According to r2SCAN+rVV10, Nb4TiSe8Te2 (space group #156) has a V/N of 23.1 A^3/atom.
At the N12 level, Ba2ZnAl (space group #44) ((100) biaxial strain, ε = -2.25%) shows a V/N of 29.9 A^3/atom.